Computed values

formula; space group; functional; result
Zr3C; No. 166; DFT-r2SCAN; "average Zr Bader charge 0.71 e; average C Bader charge -2.14 e"
Mg3WPt12; P4/mmm; DFT-r2SCAN; "density of states at the Fermi level with spin-orbit coupling 0.78 per eV per atom; cohesion energy calculated with SO coupling 5.18 eV atom⁻¹"
RbCrP2Se7; C2; r2SCAN+rVV10; average on-site plus induced spin moment μs per Cr 3 Bohr magnetons
C10H22CoN4O16P4; No. 2; r2SCAN+U+rVV10; m(Co) 2.64 Bohr magnetons